First-principles data

At the PBE level, LuYOsAu in F-43m shows an E_f of -0.5 eV/atom.

According to PBEsol, Zr3HfS8 in P-4m2 has an E_f of -1.4 eV/atom.

At the MACE-MPA-0 (machine-learned potential) level, lutetium scandium oxide in P3m1 shows an E_f of -3.7 eV/atom.

According to r²SCAN, HgCdAsBr in R3m has an E_f of -0.3 eV/atom.

At the PBE level, a sheet of copper monoiodide shows an E_f of -0.3 eV/atom.

At the SevenNet-0 (machine-learned potential) level, Ge6S5Se in P2/m shows an E_f of -0.2 eV/atom.

According to PBE, In4BN3As2 in R3m has an E_f of 0.4 eV/atom.

At the PBE level, Ga2AlInP4 in Cm shows an E_f of -0.4 eV/atom.

According to PET-OMat-S (machine-learned potential), InScPI in P-6m2 (remark: doubtful: it includes the strain energy of another functional's geometry) has an E_f of -0.7 eV/atom.

At the PET-OMat-S (machine-learned potential) level, Au3Pt4 in R3m shows an E_f of 0.0 eV/atom.

At the WC level, Zr2HfS6 in P-3m1 (remark: doubtful: it includes the strain energy of another functional's geometry) shows an E_f of -1.5 eV/atom.

According to PBE, Ga3Al3PSb5 in P3m1 has an E_f of -0.2 eV/atom.